r2SCAN+rVV10 predicts that Bi single atom + 2 V_Se2 (adjacent columns) in free-standing 1H-MoSe$_2$ monolayer (remark: not checked against measurements; leaving the opening costs more) has a penetration barrier through the sheet from the landing site of 1.94 eV.
rev-vdW-DF2 on r2SCAN+rVV10 geometries predicts that a single Cs atom on free-standing graphene with a divacancy whose rim is decorated with one H on each of its 4 atoms (remark: not checked against measurements) has a penetration barrier through the sheet from the landing site of 7.62 eV.
r2SCAN+rVV10 gives one Au atom on free-standing pristine monolayer 1H-MoTe2 (remark: not checked against measurements) a penetration barrier through the sheet from the landing site of 1.95 eV.
r2SCAN+rVV10 gives single Sb adatom on a free-standing pristine 1H-MoS$_2$ monolayer (remark: not checked against measurements) a penetration barrier through the sheet from the landing site of 6.15 eV.
rev-vdW-DF2 on r2SCAN+rVV10 geometries predicts that one tin atom on a free-standing graphene sheet with a 21.8° tilt boundary of 5- and 7-membered carbon rings (remark: not checked against measurements) has a penetration barrier through the sheet from the landing site of 7.61 eV.
r2SCAN+rVV10 gives one K atom on suspended single-layer 1T-PtSe$_2$ with a closest-spaced pair of V_Se, one per face (remark: not checked against measurements) a penetration barrier through the sheet from the landing site of 2.54 eV.
rev-vdW-DF2 on r2SCAN+rVV10 geometries gives one Ag atom on suspended single-layer 1H-MoS$_2$ with a vacancy cluster of one Mo plus three nearest-neighbour S atoms, cut from the top face (remark: not checked against measurements; leaving the opening costs more) a crossing barrier from the upper face to the lower face, with the landed adatom as initial state of 0.37 eV and a bottom-to-top penetration barrier (E$_b$) from the as-landed adsorbed state of 0.32 eV.
HSE06+rVV10 on r2SCAN+rVV10 geometries gives one Ru atom on free-standing monolayer 1H-WS2 with O in place of one S of the upper face (remark: not checked against measurements; assumes that the spin changes freely) a crossing barrier from the upper face to the lower face, with the landed adatom as initial state of 3.40 eV and a bottom-to-top penetration barrier (E$_b$) from the as-landed adsorbed state of 3.72 eV.
r2SCAN+rVV10 predicts that single K atom on Se-deficient freestanding monolayer 1T-HfSe$_2$, one Se atom removed from the top surface (remark: not checked against measurements; may not be converged) has a crossing barrier from the upper face to the lower face, with the landed adatom as initial state of 5.08 eV and a bottom-to-top penetration barrier (E$_b$) from the as-landed adsorbed state of 5.05 eV.
RPBE on r2SCAN+rVV10 geometries gives one Ru atom on unsupported monolayer h-BN with a hole formed by removing one N and its three neighbours, its 6 rim atoms replaced with O (remark: not checked against measurements; the top is a crossing of two electronic states; assumes that the spin changes freely) a penetration barrier through the sheet from the landing site of 1.11 eV.
RPBE on r2SCAN+rVV10 geometries predicts that an Ru adatom on a free-standing 1H-MoS$_2$ monolayer with a single top-side S vacancy, biaxially stretched by 2% (remark: not checked against measurements; from below, a trap on the path costs more to leave; assumes that the spin changes freely) has a crossing barrier from the upper face to the lower face, with the landed adatom as initial state of 3.15 eV and a bottom-to-top penetration barrier (E$_b$) from the as-landed adsorbed state of 1.49 eV.
HSE06+rVV10 on r2SCAN+rVV10 geometries gives single Sn atom on S-deficient freestanding monolayer 1T-TiS$_2$, one S atom removed from the top surface (remark: not checked against measurements) a crossing barrier from the upper face to the lower face, with the landed adatom as initial state of 2.93 eV and a bottom-to-top penetration barrier (E$_b$) from the as-landed adsorbed state of 3.01 eV.
rev-vdW-DF2 on r2SCAN+rVV10 geometries gives single Ti adatom on a free-standing pristine 1H-MoS$_2$ monolayer (remark: not checked against measurements; assumes that the spin changes freely) a penetration barrier through the sheet from the landing site of 2.09 eV.
r2SCAN+rVV10 gives Al adatom on free-standing 1H-MoTe$_2$ monolayer with a Mo monovacancy (remark: not checked against measurements; the atom falls into the opening, which then holds it; a hop in from further out wasn't calculated; leaving the opening costs more) a penetration barrier through the sheet from the landing site of 0.00 eV.
rev-vdW-DF2 predicts that one Ni atom on a free-standing trigonal-prismatic (1H) TaS$_2$ monolayer missing one S atom from its upper face (remark: not checked against measurements) has a crossing barrier from the upper face to the lower face, with the landed adatom as initial state of 1.85 eV, a bottom-to-top penetration barrier (E$_b$) from the as-landed adsorbed state of 2.11 eV and a barrier to cross the sheet from its most stable binding site of 2.11 eV.
RPBE-D3(0) on r2SCAN+rVV10 geometries gives one F atom + free-standing SV graphene (one C vacancy) (remark: r2SCAN+rVV10 missed the one such barrier measured; only between two bound sites, not for getting free; partly strain, at r2SCAN+rVV10's lattice constant) a penetration barrier through the sheet from the landing site of 3.30 eV.
r2SCAN+rVV10 gives one V atom on free-standing pristine monolayer 1T-TiS2 (remark: not checked against measurements) a penetration barrier through the sheet from the landing site of 1.97 eV.
r2SCAN+rVV10 gives single In atom on freestanding graphene containing a V6 pore (one missing hexagon) (remark: not checked against measurements; the atom falls into the opening, which then holds it; leaving the opening costs more) a penetration barrier through the sheet from the landing site of 0.00 eV.
r2SCAN+rVV10 predicts that a single H atom on freestanding pristine hexagonal 2L-SiO$_2$ (remark: r2SCAN+rVV10 missed the one such barrier measured) has a penetration barrier through the sheet from the landing site of 0.03 eV, a ΔE from the free atom to the saddle point for through-sheet diffusion of -0.05 eV, a barrier to pass through the sheet from its deepest site of 0.15 eV and an energy relative to ½ H2 (at the transition state for passing through) of 2.28 eV.
RPBE on r2SCAN+rVV10 geometries gives one V atom on free-standing monolayer h-BN with a four-atom hole (one N and its three neighbours) whose 6 rim atoms each carry one H (remark: not checked against measurements) a penetration barrier through the sheet from the landing site of 1.01 eV.
HSE06+rVV10 on r2SCAN+rVV10 geometries predicts that one Cr atom on freestanding single-layer h-BN with an isolated N monovacancy (remark: not checked against measurements) has a crossing barrier from the upper face to the lower face, with the landed adatom as initial state of 2.71 eV and a bottom-to-top penetration barrier (E$_b$) from the as-landed adsorbed state of 2.71 eV.
rev-vdW-DF2 on r2SCAN+rVV10 geometries predicts that one Ag atom on free-standing graphene with a divacancy whose 4 rim atoms are alternately substituted by N and O (remark: not checked against measurements) has a penetration barrier through the sheet from the landing site of 1.24 eV.
r2SCAN+rVV10 predicts that lone calcium adatom on suspended monolayer graphene with a subnanometre pore of one missing C6 ring, its 6 rim atoms replaced by nitrogen (remark: not checked against measurements; the atom falls into the opening, which then holds it; leaving the opening costs more) has a penetration barrier through the sheet from the landing site of 0.00 eV.
RPBE on r2SCAN+rVV10 geometries predicts that one Au atom on free-standing monolayer h-BN with a single N vacancy (remark: not checked against measurements) has a crossing barrier from the upper face to the lower face, with the landed adatom as initial state of 3.82 eV and a bottom-to-top penetration barrier (E$_b$) from the as-landed adsorbed state of 3.87 eV.